Calculated properties

| crystal | symmetry | case | functional | result |
|---|---|---|---|---|
| InAuMgLa | F-43m | recoil-free γ-ray resonance absorption by gold-197 | r²SCAN | quadrupole splitting ΔE_Q of Au 0.00 mm/s |
| Rh2AuS4 | Fd-3m | recoil-free γ-ray resonance absorption by gold-197 | r²SCAN | quadrupole splitting ΔE_Q of Au 0.00 mm/s |
| L21 InAu2Tb | - | recoil-free γ-ray resonance absorption by gold-197 | r²SCAN | quadrupole splitting ΔE_Q of Au 0.00 mm/s |
| Ba2Sr6RhIr | Fm-3m | 193Ir Mössbauer spectrum | r²SCAN | quadrupole splitting ΔE_Q of Ir 0.00 mm/s |